underdense amorphous InGaZnO4 of density 4.75 g/cm³, O atom (of a hydroxyl; neighbours Ga at 1.96 Å (which has 4 O), In at 2.23 Å (5 O), Zn at 2.25 Å (4 O); H at 0.969 Å; 0.97 Å from the defect) at interstitial H (charge -1; as a hydroxyl; nearest metals Ga at 2.4 Å, Zn at 2.6 Å, In at 2.6 Å, Ga at 3.0 Å and Ga at 3.1 Å) / r2SCAN (remark: such values missed their lab check; a learned potential made the glass; metals trap two of the electrons, and in HSE06 such forms are almost never as stable as charge +1; includes a lasting rearrangement of the glass) / oxygen-17 quadrupolar coupling C_Q -7.07 MHz / EFG asymmetry parameter η 0.58